Simulation summary

According to HSE06-D3(BJ)//r2SCAN+rVV10, the reaction O-H* + ScCp3 → O-Sc(C5H5)2* + CpH (first ligand exchange) on α-cristobalite SiO$_{2}$(101) slab with 4.9 single Si–OH groups per square nanometer of surface (calculated in a cell of 1.63 square nanometers) (remark: not checked against measurements; a ligand has slipped in that state) has an E(pre-reaction complex) − E(surface) − E(gas-phase reactant) of -1.33 eV.

According to r2SCAN+rVV10 on rescaled rev-vdW-DF2 geometries, F at a subsurface interstitial site of the Co/Si-terminated CoSi$_{2}$(110) surface (1.2 F nm⁻², minimum-energy site for 2.15 Å ≤ depth ≤ 4.3 Å) (remark: the same calculation in rev-vdW-DF2 missed its lab check on pure metals) has an energy of absorption per F atom from HF gas, releasing ½ H$_{2}$ gas (negative for exothermic uptake) of 2.53 eV and a relative energy (on-surface fluorine taken as zero) of 3.83 eV.

According to r2SCAN+rVV10, a freestanding HfO$_{2}$ membrane with (100) faces and 6 cation layers, derived from the polar oIII polymorph (Pca2_1) (polar axis along c, 1×2 supercell, clean surfaces, 1 Ba substituting for Hf in the outermost cation layer, 1 O vacancy, both per 51 Å² supercell) (remark: not checked against measurements; the doped film is only metastable) has a ⟨ECoN⟩ of Ba of 4.3, an average bond length around barium of 2.624 Å, a mean Ba Bader charge of 1.61 e, a d$_{min}$(Ba–V_O) of 1.94 Å and a change in bond vectors far from the dopant atoms (mean) of 0.02 Å.

According to rev-vdW-DF2, C$_{2}$H$_{5}$ on Ru(0001) in the presence of preadsorbed EtCp (1.9 ligands/nm²) (1.59 nm² of surface per periodic cell) (remark: this method missed its lab check on clean surfaces; the clean surface's cell may differ in width) has a ΔΔE_ads vs. clean surface (positive = weaker binding) of 0.36 eV.

At the ωB97X-D3(BJ) level, the gas-phase ligand exchange Sc(CH3)2Cl + Al(CH3)3 → Sc(CH3)3 + Al(CH3)2Cl shows a first reactant's reacting Sc–Cl bond length of 2.32 Å, a first-reactant Mayer bond order for the Sc–Cl bond that undergoes reaction of 0.99, a Hirshfeld charge of Sc in the first reactant of 0.77 e, a length of the reacting Al–C bond in the second reactant of 1.96 Å, a Mayer bond index for the Al-C bond that reacts in the second reactant of 1.05 and a Hirshfeld atomic charge q(Al) in the second reactant of 0.59 e.

At the PBEsol level, a Pt$_\text{i}$ center in 4H-SiC [P6$_{3}$mc] (4H crystal, uncharged defect) (remark: from a small supercell, whose images affect the defect strongly) shows a d(Pt–Si) for the 4th nearest Si atom of 2.49 Å and a k$_{stretch}$(Pt–Si) for the 4th nearest Si of 4.7 eV/Å².

At the r2SCAN level, an O atom (bonded to 3 Ga; 3.69 Å from the defect) at an O vacancy holding one H (charge -1; as H on metal; the missing O was bonded to 1 In and 2 Ga; nearest metals Ga at 1.3 Å, Ga at 2.0 Å, In at 2.2 Å, Ga at 3.5 Å and Ga at 3.6 Å) in amorphous In-Ga oxide (In:Ga = 1:5) (remark: such values missed their lab check; a learned potential made the glass; metals trap two of the electrons, and in HSE06 such forms are almost never as stable as charge +1) shows a ¹⁷O NMR quadrupolar coupling parameter C_Q of 4.70 MHz and an asymmetry parameter η of the electric field gradient tensor of 0.33.

According to r2SCAN, an In atom (bonded to 5 O and 1 H; to 6 O without the defect; 2.03 Å from the defect) at an O vacancy holding one H (charge -1; as H on metal; the missing O was bonded to 3 In and 1 Ga; nearest metals In at 1.9 Å, In at 2.0 Å, Ga at 2.1 Å, In at 2.7 Å and Ga at 3.7 Å) in In-Ga-O in the amorphous phase (In:Ga at. ratio 3:1) (remark: such values missed their lab check, which had only other elements; a learned potential made the glass; it may ionize in a larger cell; metals trap two of the electrons, and in HSE06 such forms are almost never as stable as charge +1) has an indium-115 quadrupolar coupling C_Q of -263 MHz and an asymmetry parameter η of the electric field gradient tensor of 0.61.

According to PBEsol ΔSCF on HSE06 geometries, an O atom (bonded to 4 Hf at 2.03 to 2.77 Å; 2.6 Å from the defect's centre; 1.1 Å into the amorphous HfO2 from the SiO2/HfO2 interface nearest the channel's upper face) at an O vacancy (charge 0; 1.5 Å into the amorphous HfO2 from the SiO2/HfO2 interface nearest the channel's upper face) in a stack of HfO$_{2}$/SiO$_{2}$ bilayer on (110) silicon (remark: atoms' shifts narrowly missed their lab check; one small model of the interface) has an O 1s binding energy shift with respect to the same atom without the defect of 0.10 eV, a ΔE$_{B}$^initial(O 1s) vs. the same atom without the defect of 0.23 eV and a final-state (screening) contribution to the O 1s binding energy shift relative to the same atom in the defect-free structure of -0.13 eV.

According to PBE0-D3(BJ)//ωB97X-D3(BJ), the gas-phase dissociation Nb(O)Et3 → NbEt3 + O (remark: not checked against measurements) has a BDE(0 K) of 7.62 eV.

According to rev-vdW-DF2, the band of the skeletal bend at CH bonded to two C and Ir (mixed with the C-C stretch of CH3 bonded to C; the lower in wavenumber of 2 such; one mode per cell) at the reacting site after the step Pt(MeCp)Me3 → Pt(MeCp)Me2* + Me* on clean (111) surface of iridium (cell covering 1.0 square nanometres) (remark: not checked against measurements; other bonds also changed, which the equation doesn't show; the product may have lower forms) has an infrared band strength per cell for out-of-plane polarisation of 0.0 km/mol.

At the ωB97M-V/SMD//B3LYP-D4 with 12 explicit outer waters level, the uptake of one HF by [MoOF(OH)$_{3}$(H$_{2}$O)]⁻ in water, releasing 2 H$_{2}$O and forming [MoOF$_{2}$(OH)$_{2}$]⁻ (remark: not checked against measurements, and ωB97M-V/SMD's mean absolute error on binding constants is 2.5 log units) shows a logarithm of the equilibrium constant (log_10 K) at 25 °C of 3.3 and a standard Gibbs free energy change for the reaction at 25 °C of -18.6 kJ/mol.